Calculated properties

- tetragonal GaAl2As3 in I-4m2, under biaxial strain of +1.2% in the (110) plane: r2SCAN meta-GGA ΔE vs. the undeformed cell 2.398 meV atom⁻¹, half-trace of the in-plane stress tensor (compression negative) 1.411 GPa
- cubic MgScCu4 in F-43m, uniaxial strain ∥ [111]: +2%, transverse dimensions constant: SevenNet-l3i5 (machine-learned potential) ΔE vs. the undeformed cell 2.895 meV atom⁻¹, applied uniaxial stress (σ > 0 for tension) 3.095 GPa
- trigonal MgBe5S2Te4 in P3m1, under uniaxial strain of +3% in the [0001] direction: r²SCAN+SOC ΔE vs. the undeformed cell 7.631 meV atom⁻¹, applied uniaxial stress (σ > 0 for tension) 3.769 GPa
- rhombohedral ordered Mg0.8Zn0.2O in R-3m, +1.6% equibiaxial strain in (0001), other strain components zero: PET-OMAD-S (machine-learned potential) ΔE vs. the undeformed cell 6.086 meV atom⁻¹, half-trace of the in-plane stress tensor (compression negative) 6.067 GPa
- cubic NbRhSn in F-43m, under uniaxial strain of +0.75% in the [111] direction: r2SCAN meta-GGA ΔE vs. the undeformed cell 0.608 meV atom⁻¹, applied uniaxial stress (σ > 0 for tension) 1.423 GPa
- tetragonal BaScGeF in P4/nmm, under biaxial strain of +2% in the (110) plane: r²SCAN+D3(BJ) ΔE vs. the undeformed cell 5.185 meV atom⁻¹, half-trace of the in-plane stress tensor (compression negative) 1.622 GPa
- tetragonal TaCo2B2 in I4/mmm, -2.25% equibiaxial strain in (110), other strain components zero: SevenNet-l3i5 (machine-learned potential) ΔE vs. the undeformed cell 22.13 meV atom⁻¹, half-trace of the in-plane stress tensor (compression negative) -17.07 GPa
- BC8 Si, under biaxial strain of -0.8% in the (001) plane: r2SCAN meta-GGA ΔE vs. the undeformed cell 1.667 meV atom⁻¹, half-trace of the in-plane stress tensor (compression negative) -1.838 GPa
- tetragonal PdNiGe in P4/nmm, uniaxial strain ∥ [001]: +1%, transverse dimensions constant: SevenNet-l3i5 (machine-learned potential) ΔE vs. the undeformed cell 1.126 meV atom⁻¹, applied uniaxial stress (σ > 0 for tension) 2.543 GPa
- ThSi2-type YSi2, under uniaxial strain of -3% in the [100] direction: DFT (PBEsol) (remark: doubtful) ΔE vs. the undeformed cell 3.169 meV atom⁻¹
- monoclinic Mg2V2O7 in C2/m, under biaxial strain of -0.5% in the (100) plane: r2SCAN meta-GGA ΔE vs. the undeformed cell 0.322 meV atom⁻¹, half-trace of the in-plane stress tensor (compression negative) -0.856 GPa
- hexagonal ordered KSe0.5S0.5 in P6_3mc, +4.5% equibiaxial strain in (0001), other strain components zero: r2SCAN meta-GGA ΔE vs. the undeformed cell 19.92 meV atom⁻¹, half-trace of the in-plane stress tensor (compression negative) 1.981 GPa
- trigonal ZnS in P3m1, under biaxial strain of -1.5% in the (10-10) plane: PET-OMAD-S+D3(BJ) (machine-learned potential) ΔE vs. the undeformed cell 3.680 meV atom⁻¹, half-trace of the in-plane stress tensor (compression negative) -2.122 GPa
- tetragonal Si5C3 in I-42m, uniaxial strain ∥ [001]: +3%, transverse dimensions constant: SevenNet-l3i5 (machine-learned potential) ΔE vs. the undeformed cell 7.714 meV atom⁻¹, applied uniaxial stress (σ > 0 for tension) 6.450 GPa
- rhombohedral Sn4SSeTe2 in R3m, under biaxial strain of +3.6% in the (11-20) plane: DFT (PBEsol) (remark: doubtful: the cells may differ in a second way, such as a distortion that only some of them made, so their differences needn't come from the stated change) ΔE vs. the undeformed cell 15.38 meV atom⁻¹
- tetragonal ordered Hf1.5Ti0.5Pd in P4mm, under biaxial strain of -2.4% in the (001) plane: HSE06 hybrid DFT (remark: doubtful) ΔE vs. the undeformed cell 8.580 meV atom⁻¹
- tetragonal Ru2Ga3 in I4/mmm, under uniaxial strain of +0.75% in the [100] direction: MACE-MPA-0 (machine-learned potential) ΔE vs. the undeformed cell 0.449 meV atom⁻¹, applied uniaxial stress (σ > 0 for tension) 1.337 GPa
- MgMoN2 in P63/mmc, +2% biaxial strain in the (0001) plane: SevenNet-0+D3(BJ) (machine-learned potential) ΔE vs. the undeformed cell 13.16 meV atom⁻¹, half-trace of the in-plane stress tensor (compression negative) 10.33 GPa
- tungstenite (WS2) in P6_3/mmc, under uniaxial strain of +1% in the [1-100] direction: optB86b-vdW ΔE vs. the undeformed cell 1.229 meV atom⁻¹, applied uniaxial stress (σ > 0 for tension) 2.251 GPa
- tetragonal Ga2SiS in I-42d, under uniaxial strain of +1% in the [100] direction: r²SCAN+D4 ΔE vs. the undeformed cell 0.471 meV atom⁻¹, applied uniaxial stress (σ > 0 for tension) 0.718 GPa
- rhombohedral Bi2Te3, under uniaxial strain of -3.6% in the [1-100] direction: rVV10 ΔE vs. the undeformed cell 6.565 meV atom⁻¹, applied uniaxial stress (σ > 0 for tension) -1.600 GPa
- Zn2SiO4 phase III, +1% equibiaxial strain in (010), other strain components zero: PET-OMat-S (machine-learned potential) ΔE vs. the undeformed cell 1.544 meV atom⁻¹, half-trace of the in-plane stress tensor (compression negative) 1.910 GPa
- rhombohedral SrTiF6 in R-3m, -2.25% equibiaxial strain in (0001), other strain components zero: DFT (PBEsol) ΔE vs. the undeformed cell 6.980 meV atom⁻¹, half-trace of the in-plane stress tensor (compression negative) -4.211 GPa
- orthorhombic Tl2PdCl3Br in Amm2, under uniaxial strain of -1.6% in the [001] direction: DFT (PBEsol) ΔE vs. the undeformed cell 0.426 meV atom⁻¹, applied uniaxial stress (σ > 0 for tension) -0.280 GPa
- orthorhombic GeGa2O4 in Ama2, under biaxial strain of -1% in the (010) plane: GFN1-xTB (tight binding) ΔE vs. the undeformed cell 1.392 meV atom⁻¹, half-trace of the in-plane stress tensor (compression negative) -1.436 GPa
- Mg2AsP7 in P1, +2% biaxial strain in the (001) plane: DFT-LDA ΔE vs. the undeformed cell 5.403 meV atom⁻¹, half-trace of the in-plane stress tensor (compression negative) 2.151 GPa
- cubic Mn3ZnC in Pm-3m, +2.4% equibiaxial strain in (110), other strain components zero: MS-B86bl (remark: doubtful) ΔE vs. the undeformed cell 10.76 meV atom⁻¹
- orthorhombic ZrGeO4 in Cmmm, under biaxial strain of -3% in the (001) plane: GAM ΔE vs. the undeformed cell 22.80 meV atom⁻¹, half-trace of the in-plane stress tensor (compression negative) -10.48 GPa
- rhombohedral MgPb3SnS5 in R3m, under uniaxial strain of -2.4% in the [0001] direction: r2SCAN meta-GGA ΔE vs. the undeformed cell 2.931 meV atom⁻¹, applied uniaxial stress (σ > 0 for tension) -1.559 GPa
- chalcopyrite MgSiAs2, under biaxial strain of -1% in the (110) plane: DFT (PBEsol) ΔE vs. the undeformed cell 1.396 meV atom⁻¹, half-trace of the in-plane stress tensor (compression negative) -0.923 GPa
- orthorhombic Cu2SiS3 in Imm2, -2.25% equibiaxial strain in (010), other strain components zero: MS0 ΔE vs. the undeformed cell 14.45 meV atom⁻¹, half-trace of the in-plane stress tensor (compression negative) -5.563 GPa
- orthorhombic B3As2Sb in Imm2, under uniaxial strain of +3% in the [010] direction: TM ΔE vs. the undeformed cell 10.53 meV atom⁻¹, applied uniaxial stress (σ > 0 for tension) 7.450 GPa